When RhTeBr (space group P3m1) is calculated with r2SCAN+rVV10, the conduction-band effective mass parallel to the ab plane is 0.97 m_0 and the electron m* (∥ c) is 0.72 m_0.

We ran r2SCAN shifted to the HSE06 gap on Cu1 P1 Pt1 S2 (space group Cmc2_1) and found that its RI (long-wavelength limit) is 3.88, its high-frequency relative permittivity is 15.1, its 589 nm refractive index is 4.17, its static electronic birefringence is 0.008, its Δn(589 nm) is 0.809 and its direct absorption onset at α = 1 μm⁻¹ is 1.28 eV.

When C10H12CdN10O4S2 (space group P21/c) is calculated with r2SCAN+rVV10 shifted to the HSE06 gap, the n (λ = 589 nm, E at 9° to a) is 1.65, the refractive index for 589 nm light polarised parallel to the b-axis is 1.65 and the RI at 589 nm (close to the ab-plane normal) is 1.91.

When Ir1 Ti6 Zn1 (space group Amm2) is calculated with DFT (r2SCAN), the titanium 3d density of states at the Fermi energy per eV per titanium atom is 0.76, the iridium 5d density of states at the Fermi energy per eV per iridium atom is 0.18 and the zinc 3d density of states at the Fermi energy per eV per zinc atom is 0.024.

We ran r2SCAN+rVV10 on Ag2 Sb2 Sr1 (space group P4/nmm) and found that its electric field gradient V_zz at Sr is 2.24 ×10²¹ V/m², its quadrupole asymmetry parameter for strontium is 0.00, its unsigned quadrupole coupling constant (QCC) of Sr is 16.5 MHz and its highest zero-field quadrupole resonance frequency of the Sr nuclei is 2.75 MHz.

We ran DFT (r2SCAN) on Al1 Zn11 Zr1 (space group C2/m) and found that its mean interband ε″ (800–2500 nm) is 32.

We ran DFT (r2SCAN) on Rh5 Ti1 Zr6 (space group Immm) and found that its V/N is 18.0 Å3/atom.

We ran DFT (r2SCAN) on Mn3Ge (space group Pm-3n) and found that its bare plasma frequency ω_pl is 1.90 eV, its rms band velocity at the Fermi level is 1.87 ×10⁵ m/s and its bulk resistivity × electron mean free path is 27.0 ×10⁻¹⁶ Ω m².

We ran DFT (r2SCAN) on Au1 La2 N1 Ni1 (space group P4/mmm) and found that its spectral width of the hyperbolic regime is 0.00 eV and its mean interband ε″ (800–2500 nm) is 21.

We ran DFT (r2SCAN) on Mg1 Pd1 Rh1 Sc1 (space group F-43m) and found that its interband imaginary permittivity ε″ at 0.5 eV is 86, its interband imaginary permittivity ε″ at 0.75 eV is 36, its interband imaginary permittivity ε″ at 1 eV is 25, its interband imaginary permittivity ε″ at 1.25 eV is 32, its interband imaginary permittivity ε″ at 1.5 eV is 21 and its interband imaginary permittivity ε″ at 2 eV is 11.

When Fe2 Ga1 Sc6 (space group Immm) is calculated with DFT (r2SCAN), the E_f is -0.18 eV atom⁻¹.

We ran DFT (r2SCAN) on ZrIn2 (space group I41/amd) and found that its bare plasma frequency ω_pl is 3.45 eV, its rms band velocity at the Fermi level is 5.81 ×10⁵ m/s, its bulk resistivity × electron mean free path is 25.3 ×10⁻¹⁶ Ω m², its min. plasma freq. is 3.17 eV, its largest principal value of ω_p is 3.58 eV and its product of resistivity and electron mean free path along the most favourable axis is 22.6 ×10⁻¹⁶ Ω m².

When Ba8 Bi1 In2 (space group C2/m) is calculated with DFT (r2SCAN), the Bi 6s electron count per atom (filled states) is 1.9, the band center ε_6s − E_F of occupied Bi states is -10.60 eV, the Bi 6p electron count per atom (filled states) is 4.8 and the band center ε_6p − E_F of occupied Bi states is -2.18 eV.

When RbAgBiBr6 (space group C2) is calculated with r2SCAN+rVV10, the energy above the ground-state hull is 61 meV/atom, the atomization energy per atom is 2.60 eV atom⁻¹, the density is 4.47 g/cm3 and the DFT+SOC formation energy is -0.839 eV atom⁻¹.

We ran DFT (r2SCAN) on ScMg2Ir2 (space group Cmmm) and found that its E_f is -0.59 eV atom⁻¹.

We ran r2SCAN+rVV10 on H2 I4 Tb1 Y1 (space group P-6m2) and found that its V/N is 26.6 Å3/atom.